## 4H-silicon carbide [P63mc, hexagonal], B atom occupying a C lattice site, 4H polytype, quasi-cubic C site, q = 0, spin moment 1 μB, isotropic average
PBEsol (partly with r2SCAN force constants) + T-matrix and Boltzmann transport results
remark: the same calculation in r2SCAN missed its lab check; leaves out scattering by the defect's spin or reorientation; rough, as its electronic state depends on the k-points; the force constants are rough; sensitive to a small gap between the defect's levels
lattice thermal conductivity κL (300 K, 1e17 defects/cm³): 425 W m-1 K-1
κL at 300 K with 1 × 10¹⁸ defects/cm³: 420 W m-1 K-1
lattice thermal conductivity κl (300 K, 1e19 defects/cm³): 380 W m-1 K-1
κ_latt(300 K) at a defect concentration of 1×10²⁰ cm⁻³: 233 W m-1 K-1